Q: What does WC give for rhombohedral VHfCN (R3m, No. 160) (in the TiHfCN lattice)?
A: The DOS within ~0.2 eV of E_F is 0.502 states/eV per atom and the Fermi velocity averaged over the Fermi surface is 3.668 10⁵ m/s.